DFT results

W2MoO9 in P4/mmm, at 10 GPa | PBE | unit cell dimension a 3.778 Å | lattice constant c 11.33 Å | D_calc 6.237 g/cm3 | mean nearest-neighbour distance 1.887 Å | shortest O–X distance (X in the first shell) 1.881 Å | maximum first-shell O–neighbour separation r_max 1.894 Å